Calculated properties

We ran TASK on InGa₂P₃ in P3m1 (under 8 GPa pressure) and found that its computed Eg (direct) is 2.182 eV.
We ran GW (G₀W₀@PBE) on ordered Hf₀.₅Zr₀.₅O₂ in Cmmm ([100], [010] shear strain component = +6.75%) and found that its computed Eg (direct) is 5.189 eV.
When Cs₂S₃ in Cmc2₁ (constrained to the Cs₂Se₃ lattice) is calculated with LDA, the computed Eg (direct) is 1.335 eV.
We ran PBE0@PBE on α-GeTe in R3m and found that its computed Eg (direct) is 1.247 eV.
We ran GLLB-SC on Zr3GeO8 in I-42m (+1.6% biaxial strain in the (001) plane) and found that its computed Eg (direct) is 6.977 eV.
We ran PBE0 on Mg₂Cd₂Se₃Te in P3m1 (under biaxial strain of +3.6% in the (0001) plane) and found that its computed Eg (direct) is 2.521 eV.
We ran PBE+D3(BJ) on PbSiN₂ in R3m and found that its computed Eg (direct) is 1.547 eV.
When ScInAl₂N₄ in I-4 (under biaxial strain of +2% in the (001) plane) is calculated with LAK, the computed Eg (direct) is 3.339 eV.
We ran PBE0 on CuP₂SbSe₆ in P-31c (under biaxial strain of -0.8% in the (11-20) plane) and found that its computed Eg (direct) is 2.102 eV.
When In₂S₃ in R-3m is calculated with LDA, the computed Eg (direct) is 0.789 eV. When In2S3 (β, I41/amd) is measured, the smallest direct gap is 2.03 eV (300 K, optical).
We ran HSE06@PBE on NaLiBa₂As₂ in P-62m and found that its computed Eg (direct) is 1.403 eV.
When zinc-blende SnC in F-43m (at 8 GPa) is calculated with GW (G₀W₀@PBE), the computed Eg (direct) is 1.429 eV.
When MgCdZnO₃ in Cm (under 8 GPa pressure) is calculated with PBEsol, the computed Eg (direct) is 0.877 eV.
We ran LDA on ScAgO2 in R3m and found that its computed Eg (direct) is 1.913 eV.
When Mo4SSeTe6 in P3m1 (+0.8% biaxial strain in the (0001) plane) is calculated with HSE06, the computed Eg (direct) is 0.533 eV.
When PbAs₂S₄ in Pnma is calculated with HSE06@PBE, the computed Eg (direct) is 1.560 eV.